First-principles data

Compound; Symmetry; Case; Theory; Remark; Result
Y3PAs2; C2/m; -; r²SCAN+D3(BJ); -; density of states within about 0.4 eV of the Fermi energy 0.089 states/eV per atom
Al4P3As(11-20) surface; P3m1; 9.7 Å thick film; GGA-PBEsol; -; surface energy per unit area 0.84 J/m^2
KNaCuAs; P21/m; Cd substituting for Cu, 1 in 8; PET-OMat-S+D3(BJ) (machine-learned potential); -; substitutional energy 0.38 eV
AuAgF6; P312; -; DD-PBE0; -; "calculated largest E_g near the Fermi energy 1.259 eV; calculated gap between the highest occupied and lowest unoccupied levels 1.259 eV"
Ti3VC2P2; P3m1; W_V, 1 in every 4 substituted; r²SCAN; -; substitutional energy 0.60 eV
ZrCo4P2; P42/mnm; -; GGA-PBEsol; -; "density of states within about 0.4 eV of the Fermi energy 1.073 states/eV per atom; spin polarisation near the Fermi level -7.32 %; maximum local spin moment 0.236 Bohr magnetons"
Cd4S3Se; Pmn21; Ga_Cd (site 1 of 3), 1 in every 16 substituted; N12; doubtful: it includes the strain energy of another functional's geometry; substitutional energy 0.70 eV
La4Zn4Si3Ge; Imm2; -; GGA-PBEsol; -; V/N 21.9 Å³ per atom
SrMg2Zn2; I4/mmm; neutral N_i, periodic cell with 25 atoms; r²SCAN+SOC; -; density of states within about 0.4 eV of the Fermi energy 0.534 states/eV per atom
α-silicon nitride; -; Se_Si (site 1 of 2), 1 in every 12 substituted; r²SCAN; -; "lattice parameter along the a axis 7.822 Å; lattice parameter c 5.688 Å; average distance from the dopant site to its 4 nearest neighbors 1.959 Å; relative change in volume per atom 3.369 %"
W2S3Te; P2/m; freestanding sheet, N = 2 layers; HSE06+D3; -; calculated E_g 1.84 eV
Mg4Pd5Au(101) surface; P4/mmm; 12.6 Å thick film; r²SCAN; -; calculated E_g 0.00 eV
TiNiAl2(110) surface; P4/mmm; 4.0 Å thick film; GGA-PBEsol; -; "mean nearest-neighbour distance 2.486 Å; extent of the slab's atomic coordinates along the surface normal 2.023 Å; shortest interatomic contact 2.428 Å"
Zr2TiAl3; P63/mmc; neutral Al-on-Ti antisite, 36-atom cell, from the pure elements; SevenNet-l3i5 (machine-learned potential); -; defect formation energy -0.63 eV
Cd6S5Se; C222; -; r²SCAN; -; "hole effective mass (harmonic mean over directions) 0.331 mₑ; arithmetic mean of the Voigt and Reuss shear moduli 16.72 GPa; Young's modulus (Voigt–Reuss–Hill average) 45.83 GPa; VRH Poisson's ratio 0.370; longitudinal wave speed c_L in a polycrystal 4.080 km/s; polycrystalline shear wave velocity 1.852 km/s"
Fe5Pt3Pd2; P4/mmm; -; MACE-MPA-0 (machine-learned potential); -; V/N 14.1 Å³ per atom